DFT results

Within transition-state theory on rev-vdW-DF2//r²SCAN+rVV10, the reaction O-[C6H12BO2]* + HfCl4 → O-HfCl3* + [C6H12BO2]Cl at a full inhibitor layer of pinacolborane (bound by HBpin + H* → BC6H12O2* + H2; 3.3 per nm²) on amorphous HfO2 with 6.7 OH/nm² (1.19 nm² supercell, gas pressure 10 Pa) (remark: not checked against measurements; a surface atom is drawn up, over an unknown barrier; an unconfirmed saddle; includes a rearrangement of the surface; one patch of a glass that a learned potential made; other bonds change too; the top may be a constrained point on the way into the layer; with estimated vibrations) is found to have a Arrhenius activation energy of the reaction from the adsorbed state (250 °C) of 1.52 eV, a log10 of the rate constant of the reaction from the adsorbed state in s⁻¹ (250 °C) of -3.3, a log10 of the reverse rate constant in s⁻¹ (250 °C) of 1.4 and a log10 of the reaction probability per collision (250 °C) of -17.1.
The reaction O-H* + AlHMe2 → O-AlHMe* + CH4 (AlHMe2 = hydridodimethylaluminium) on amorphous SiO2 with 4.1 OH/nm² (1.45 nm² supercell, gas pressure 10 Pa) was studied in transition-state theory on optB88-vdW//r²SCAN+rVV10 (remark: r2SCAN+rVV10 missed its lab check on sticking probabilities; one patch of a glass that a learned potential made; the slab has a lower form), where its Arrhenius activation energy of the reaction from the adsorbed state (250 °C) equals 0.27 eV, its log10 of the rate constant of the reaction from the adsorbed state in s⁻¹ (250 °C) equals 9.8, its log10 of the reverse rate constant in s⁻¹ (250 °C) equals 0.8 and its log10 of the reaction probability per collision (250 °C) equals 0.0.
The reaction [C6H6N]* + CCTBA → [C6H6N]Co2(CO)5(C6H10)* + CO (CCTBA = dicobalt hexacarbonyl tert-butylacetylene) at a full inhibitor layer of aniline (bound by aniline → C6H6N* + ½ H2; 4.5 per nm²), less one molecule per cell, on bare TiN(100) (1.78 nm² cell, gas at 10 Pa) was studied in transition-state theory on optB88-vdW//r²SCAN+rVV10 (remark: not checked against measurements; from a constrained structure, not a true saddle; with estimated vibrations), where its Arrhenius activation energy of the reaction from the adsorbed state (250 °C) equals 2.75 eV, its log10 of the rate constant of the reaction from the adsorbed state in s⁻¹ (250 °C) equals -13.6 and its log10 of the reaction probability per collision (250 °C) equals -23.2.